Computed values

A neutral Ni-site vacancy (next to 4 Mn and 8 Ni) in MnFeNi6 in P4/mmm, No. 123 (32-site supercell) was studied in PBEsol+DMFT, where its largest paramagnetic-state d-shell local moment at long times equals 3.548 μ_B and its largest equal-time local magnetic moment of any d shell equals 3.706 μ_B.
Within vdW-DF2, ScNiNO in Pmmm, No. 47 is found to have a density of electronic states g(E) within roughly 0.4 eV on either side of the Fermi level of 0.273 states/eV per atom and a maximum spin magnetic moment on a single atom of 1.168 μ_B.
Ta substituting for Nb in Nb2C in Pbcn (1 in 16) was studied in mBEEF, where its density of electronic states g(E) within roughly 0.4 eV on either side of the Fermi level equals 0.493 states/eV per atom.
the (11-20) ScInSe2 surface in R3m, No. 160 (9.6 Å thick film) was studied in r2SCAN+SOC (remark: doubtful: it includes the strain energy of another functional's geometry), where its surface energy σ equals 0.5 J m⁻².
An In substitutional on Zn (site 2 of 2) in CdHgZn2Se4 in P1, No. 1 (1 of 8 replaced) was studied in MACE-MPA-0 (machine-learned potential), where its substitution energy equals 0.5 eV.
P substituting for In in chalcopyrite AgInSe2 in I-42d (1 in 10) was studied in PBEsol, where its substitution energy equals 2.4 eV.
Within r2SCAN+D3(BJ)-ATM, a neutral C antisite on the N site (site 3 of 3) in Zr4CN3 in P-1, No. 2 (32-atom supercell, elemental reference states) (remark: doubtful: it includes the strain energy of another functional's geometry) is found to have an E_f of 1.5 eV.
Within r²SCAN, a neutral S-site vacancy in ordered ZnS0.5Te0.5 in R3m, No. 160 (28-site supercell) is found to have a calculated maximum bandgap in the neighbourhood of the Fermi energy of 1.301 eV and a calculated gap between the highest occupied and lowest unoccupied levels of 1.301 eV. Experimentally, undoped ZnS0.5Te0.5 (alloy) has a band gap of 2.36 eV.